Simulation summary

Task: estimate the RPBE result for N2H4 on an initially clean (010) face of NiSi, orthorhombic Pnma cell, shortest axis b (coverage 0.89 per nm², reacted: split into 2 × NH2 (on Si), 1 N-N bond opened) (remark: not checked against measurements; the thin slab distorts; the surface is metastable, as it has a lower form; other products may be lower).
Answer: reactive adsorption energy from the gas (negative if exothermic) -3.28 eV

Task: estimate the DD-PBE0 result for one N atom replacing one O atom in amorphous In-Ga oxide (In:Ga atomic ratio 3:1) (parent site O, CN = 4: Ga (1.95 Å), In (2.14, 2.26, 2.45 Å)) (remark: a learned potential made the glass; not checked against measurements, and a related check on crystals missed; one site in one model).
Answer: reaction energy of filling the O vacancy (negative if favourable) (from ½N2, charge 0 when empty and -1 when filled, Fermi level at the conduction band minimum) 0.33 eV and reaction energy of filling the O vacancy (negative if favourable) (from ½N2, charge +2 when empty and -1 when filled, Fermi level at the conduction band minimum) 0.13 eV

Q: What does r2SCAN+rVV10//rev-vdW-DF2 give for the reaction MoCp2Cl2* + Al* → MoCp2Cl* + AlCl* on Mo(110) (remark: the same calculation in rev-vdW-DF2 missed its lab check; further bonds break past the saddle)?
A: The activation barrier from the separately adsorbed reactants is 0.20 eV.

Task: estimate the HSE06 (partly with r2SCAN force constants) + T-matrix and Boltzmann transport result for an In dopant on an Al site (InAl) in aluminum arsenide (AlAs) (uncharged) (remark: the same calculation in r2SCAN missed its lab check).
Answer: threshold defect concentration (lowering the lattice thermal conductivity at 300 K by 10%) 2.8e+18 cm⁻³ and threshold defect concentration (lowering the lattice thermal conductivity at 300 K by 50%) 5.3e+19 cm⁻³

Task: estimate the r2SCAN meta-GGA result for the I2 stacking fault on (0001) in a random wurtzite Ga0.5Al0.5N alloy (no segregation).
Answer: expansion normal to the fault 0.027 Å

Q: What does HSE06 hybrid DFT give for B substituting for Zn in cubic zinc monoselenide (remark: this method missed its lab check)?
A: The highest stable charge is 1 e and the lowest stable charge is 0.00 e.

Q: What does r2SCAN meta-GGA give for ytterbium-doped wurtzite GaN (8.33% of cation sites) (fully relaxed, single Ga44Yb4N48 SQS) (remark: not checked against measurements)?
A: The longitudinal sound speed along c at open circuit is 7.29 km/s.

Q: What does r2SCAN+rVV10 give for cubic zinc-blende GaN with 4.17% of the cations substituted by Zn and 4.17% by Si (fully relaxed, single Ga44Zn2Si2N48 SQS)?
A: The effective coordination number of N is 3.9 and the mean bond length of N is 1.933 Å.

Task: estimate the r2SCAN meta-GGA result for a N dopant on an O site (NO) in monoclinic hafnium oxide [P2_1/c] (O site surrounded by 3 Hf atoms averaging 2.08 Å away, m_tot(q = +4) = 1 μB, m_tot(q = +3) = 0 μB, q = +3 not in its ground-state configuration) (remark: it has rearranged away from the named sites; one charge is never the lowest (negative U); such energies were too low in their lab check).
Answer: vertical emission energy if radiative (electron capture at charge +4) 2.05 eV

Q: What does r2SCAN on HSE06 geometries give for a C dopant on a N site complexed with a C dopant on a N site (CN–CN) in sinoite (disilicon dinitride oxide) (charge state +1, total spin 1/2, approximate point group C1) (remark: this charge is never the stable one)?
A: The net spin on all the C atoms is 0.85 electrons, the net spin on all the N atoms is 0.03 electrons, the net spin on all the O atoms is 0.09 electrons and the net spin on all the Si atoms is 0.04 electrons.

Q: What does r2SCAN+rVV10//rev-vdW-DF2 give for N2/RhSi(011) (MnP-type, Si-terminated, axes b < a < c) (remark: the same calculation in rev-vdW-DF2 missed its lab check on binding energies)?
A: The harmonic free energy of adsorption at 10 Pa (200 °C) is 0.74 eV, the harmonic free energy of adsorption at 10 Pa (300 °C) is 0.91 eV and the harmonic free energy of adsorption at 10 Pa (400 °C) is 1.07 eV.

Task: estimate the r2SCAN ΔSCF on HSE06 geometries result for a Ga atom (bonded to 3 N at 1.86 to 1.87 Å; 2.4 Å from the defect's centre; 1.7 Å into the GaN from the interface at the N face (000-1) of GaN) at an N vacancy (charge +3; 0.9 Å into the GaN from the interface at the N face (000-1) of GaN) in a stack of pseudomorphic Al0.25Ga0.75N on GaN(0001) (remark: atoms' shifts narrowly missed their lab check; one small model of the interface; the alloy is an ordered stand-in).
Answer: core-level Ga 2p binding-energy shift (relative to the same atom without the defect) 1.74 eV

Task: estimate the r2SCAN+rVV10 result for hydroxylated wurtzite ZnO(0001) with 5.6 bridging OH per nm², in which 1.8 OH per nm² have been swapped for Cl (surface unit cell of 1.08 nm²) (remark: a rebuilt layer, which a real surface needn't reach; the polar slab has an unscreened field).
Answer: mean Bader charge before the modification (surface Zn bonded to 1 Cl of the added atoms) 1.32 e, mean Bader charge after the modification (surface Zn bonded to 1 Cl of the added atoms) 1.28 e, mean length of the intact back bonds to O before the modification (surface Zn bonded to 1 Cl of the added atoms) 2.022 Å and mean length of the intact back bonds to O after the modification (surface Zn bonded to 1 Cl of the added atoms) 1.993 Å

Task: estimate the binary-encounter-Bethe (BEB) theory on Hartree-Fock orbitals with an ωB97M-V threshold result for gaseous PS2 (name: phosphorus disulfide) (remark: not checked against measurements; its ionization threshold is unsure).
Answer: total electron-impact ionization cross section at 70 eV 10.2 Å², total electron-impact ionization cross section at 100 eV 9.44 Å², total electron-impact ionization cross section at 200 eV 7.00 Å², total electron-impact ionization cross section at 500 eV 3.89 Å² and total electron-impact ionization cross section at 1000 eV 2.30 Å²

Q: What does r2SCAN on r2SCAN+rVV10 geometries give for a Si atom (bonded to O and 3 C) of intact adsorbed SiMe3(OH) on am-Al2O3 with a surface OH concentration of 7.2 per nm² (θ = 0.90 nm⁻²) (remark: one small patch, and a learned potential made the glass; the surface is metastable, as it has a lower form)?
A: The Bader charge of Si (ground state) is 2.90 e, the Bader charge of Si (with the core hole, counting its charge) is 2.17 e and the adsorbate's gain of Bader electrons with the core hole (which overstates the charge transfer) is 0.09.

Task: estimate the B3LYP-D4/C-PCM result for acidic Si–O hydrolysis (cluster: Si(OSiH3)2(CH3)-OSiH3, model for: low-k SiCOH, etchant: aq. H3O⁺) (3 additional explicit water molecules, 1 M etchant, associative mechanism) (remark: this method missed its lab check; probably too high, as the hydronium must stay beside the bond).
Answer: Gibbs energy rise at 25 °C (between the two points that set ωB97M-V's barrier) 104.1 kJ/mol

Q: What does r2SCAN+rVV10 give for BuNH2 adsorbed on bare W(110) (adsorbed as the whole molecule, 0.88 per square nanometre)?
A: The shortest bond from adsorbate N to surface W is 2.29 Å, the largest change in C-N bond length on adsorption is 0.026 Å, the largest change in C-C bond length on adsorption is -0.015 Å and the largest change in C-H bond length on adsorption is 0.014 Å.

Task: estimate the DFT (PBEsol) result for Ru self-diffusion along the coincidence interface of Ru(0001) with Si-terminated 3C-SiC(111) (4:3 supercell match, relative rotation 30°, with the strain (1.4% and 1.4%) applied to SiC) (remark: the same calculation in r2SCAN missed its lab check; an idealized interface).
Answer: migration barrier of the Ru vacancy (along [2-1-10]) 1.62 eV, migration barrier of the Ru vacancy (along [01-10]) 1.62 eV, migration barrier of the Ru self-interstitial (along [2-1-10]) 1.29 eV and migration barrier of the Ru self-interstitial (along [01-10]) 1.29 eV

Q: What does r2SCAN-D4//ωB97X-D3(BJ) give for the gas-phase ion-pair formation e⁻ + CCl2BrI → CClBrI⁺ + Cl⁻ + e⁻ (remark: not checked against measurements)?
A: The thermochemical threshold energy at 0 K is 6.83 eV.

Task: estimate the LAK on r2SCAN geometries result for an O atom (bonded to 2 In and 1 Ga; 2.89 Å from the defect) at interstitial H (charge +1; as a hydroxyl; nearest metals Zn at 2.4 Å, In at 2.5 Å, In at 2.7 Å, Ga at 3.0 Å and In at 3.0 Å) in In-Ga-Zn oxide (amorphous, 3:1:2 metal atomic ratio) (remark: such values missed their lab check; a learned potential made the glass; the sign means little, as η is near 1).
Answer: quadrupole coupling C_Q of ¹⁷O 4.89 MHz

Q: What does optB86b-vdW on r2SCAN geometries give for Ag solute in ruthenium (Ru) [P6_3/mmc] (remark: the same calculation in r2SCAN missed its lab check on differences between solutes)?
A: The equilibrium activation energy of diffusion by vacancies, from its most stable site is 4.80 eV.

Task: estimate the r2SCAN with semicore states result for an O atom (bonded to 2 In, 1 Ga and 1 Zn at 1.86 to 2.41 Å) in InGaZnO4 in a low-density amorphous state at 5.24 g/cm³ (melt-quench model no. 7, without defects) (remark: such values missed their lab check; a learned potential made the glass).
Answer: quadrupole coupling C_Q of ¹⁷O 3.04 MHz

Task: estimate the r2SCAN+rVV10 result for amorphous Si3N4 with NH2 and NH (rearranged, 5.2 HCl adsorbed per nm²) (surface unit cell of 1.16 nm²) (remark: a rebuilt layer, which a real surface needn't reach; one patch of a glass that a learned potential made).
Answer: number of broken back bonds in the cell 6

Task: estimate the DFT (PBEsol) result for the band of the wag of GeH2 bonded to two Si (mixed with the twist of GeH2 bonded to two Si; one mode per cell) at the reacting site before the step H* + H* → H2(g) (with one atom from each of two neighbouring top atoms that aren't dimerised (SiH-H and GeH-H); each site atom also has an outer H) on H-terminated Si(001)-(2×1) (2.4 nm² supercell) (remark: not checked against measurements).
Answer: infrared intensity (per cell, field normal to the surface) 0.0 km/mol

Q: What does RPBE on rescaled r2SCAN geometries give for a free-standing 1.42 nm thick (111) film of Al3Sc [Pm-3m] (6 atomic layers, 300 K, current along [10-1]) (remark: not checked against measurements)?
A: The ballistic conductance per width is 6.66 G₀/nm, the ballistic conductance per cross-sectional area is 0.360 ×10¹⁵ S/m², the ratio to the bulk's ballistic conductance per area is 0.641 and the ratio to the bulk's conductivity (at the same constant relaxation time) is 0.387.

Q: What does CCSD(T)//ωB97X-D3(BJ) give for the gas-phase reaction MoOCl3 + SiH3N(CH3)2 → MoO(N(CH3)2)Cl2 + SiH3Cl (remark: not checked against measurements)?
A: The reaction enthalpy at 298 K is -50.2 kJ/mol.

Task: estimate the CCSD(T)//ωB97X-D3(BJ) result for the gas-phase reaction MoOCl4 + SiH3N(CH3)2 → MoO(N(CH3)2)Cl3 + SiH3Cl (remark: not checked against measurements).
Answer: reaction enthalpy at 298 K -101.0 kJ/mol

Q: What does r2SCAN+rVV10//rev-vdW-DF2 give for nickel bromide (NiBr2) [R-3m] (remark: not checked against measurements; open d shells are described poorly without a U)?
A: The energy of formation (from solid Ni and Br₂ gas) is -0.92 eV/atom.

Q: What does PBE0-D3(BJ)//ωB97X-D3(BJ) give for the gas-phase ligand exchange Pt(MeCp)(CH3)3 + AlH3 → PtH(MeCp)(CH3)2 + AlH2(CH3) (remark: not checked against measurements)?
A: The transition-state enthalpy at 298 K (relative to the separated reactants, singlet path, step 1 of 2) is 21.3 kJ/mol.

Q: What does B2GP-PLYP-D3(BJ)//ωB97X-D3(BJ) give for the gas-phase dissociative ionization e⁻ + TiF(NMe2) → TiF + NMe2⁺ + 2 e⁻ (remark: not checked against measurements; a ground state's spin is unsure; the ion is taken intact, though it has a lower isomer)?
A: The thermochemical threshold energy at 0 K is 12.41 eV.

Q: What does harmonic transition-state theory on RPBE//rev-vdW-DF2 give for cleavage of hydrogen from surface-bound CH2, with CH and H both staying adsorbed, on C54-TiSi2(111) terminated by silicon?
A: The log10 of the forward rate constant in s⁻¹ (200 °C) is 7.2, the log10 of the forward rate constant in s⁻¹ (300 °C) is 8.2, the log10 of the forward rate constant in s⁻¹ (400 °C) is 9.0 and the log10 of the backward rate constant in s⁻¹ (300 °C, per site at unit coverages) is 7.9.

Q: What does transition-state theory on r2SCAN+rVV10 give for the reaction Mo(PhEt)2 → Mo(PhEt)* + PhEt* (Mo(PhEt)2 = bis(ethylbenzene)molybdenum) at a full inhibitor layer of butanethiol (bound by BuSH → C4H9S* + ½ H2; 5.6 per nm²) on clean (100) surface of TiN (10 Pa gas pressure, 1.78 nm² cell) (remark: not checked against measurements; a structure isn't fully relaxed; from a constrained structure, not a true saddle; its electronic state is in doubt; the inhibitors move aside, over an unknown barrier; the reference layer relaxed to a lower form; with estimated vibrations)?
A: The log10 of the prefactor of the reaction from the adsorbed state in s⁻¹ (250 °C) is 12.8 and the log10 of the rate constant of the reaction from the adsorbed state in s⁻¹ (250 °C) is -82.6.